Computed values

tetragonal Cd₄FeOSe₄ (I4̄); SCAN+rVV10; largest local magnetic moment (spin contribution): 3.437 μ_B
Be2SnSiP4 (I-4); PET-OMat-S+D3(BJ) (machine-learned potential); elastic stiffness constant C44: 73.30 GPa; Poisson's ratio (Hill): 0.217; longitudinal sound speed in the polycrystalline material: 6.934 km s⁻¹; shear sound speed (polycrystalline): 4.167 km s⁻¹; elastic Debye temperature θD: 526.1 K
tetragonal Nb₂WCrC₂ (P4mm), neutral Cr vacancy defect, supercell of 24 atoms; HISS+SOC; near-Fermi-level density of states (DOS, window half-width ≈ 0.4 eV): 0.316 states/eV per atom
cubic ThS₂ (Fm3̄m), neutral S vacancy defect, supercell of 48 atoms; HSE; theoretical largest energy gap near the Fermi level: 2.642 eV; theoretical occupied-unoccupied gap: 0.560 eV
BaHfSe3 (Cmcm), (001) surface, 5.2 Å film; HISS; theoretical minimum direct band gap: 2.597 eV
orthorhombic Rh₃Co₇ (Amm2); GGA-PBEsol; longitudinal sound speed in the polycrystalline material: 6.160 km s⁻¹; shear sound speed (polycrystalline): 3.359 km s⁻¹; elastic Debye temperature θD: 493.7 K
hexagonal MnIr₃ (P6₃/mmc); LDA (remark: not the ground state; doubtful: it includes the strain energy of another functional's geometry); enthalpy of formation: -0.07 eV per atom
tetragonal MgTiPt₆ (P4/mmm), neutral Mg vacancy defect, supercell of 32 atoms; r²SCAN; near-Fermi-level density of states (DOS, window half-width ≈ 0.4 eV): 0.653 states/eV per atom
rock-salt SnSe (Fm3̄m), Co at the Sn position, x_Co = 3.7%; GGA-PBEsol (remark: doubtful); total magnetic moment per cell: 2.921 μ_B
monoclinic Y₃Ag₃Ga₈ (C2/m), La at the Y position (17-fold site), 1 in every 6 substituted; HSE; energy of substitution: -0.03 eV
rhombohedral PdNi₃ (R3̄m), (112̄0) face, 5.1 Å thick film; LDA (remark: doubtful: it includes the strain energy of another functional's geometry); surface energy: 2.83 J m⁻²
cubic TiPdNiAl (F4̄3m), neutral Ni vacancy defect, relative to the pure elements, supercell of 32 atoms; SCAN (remark: doubtful: it includes the strain energy of another functional's geometry); formation energy E_f: 1.17 eV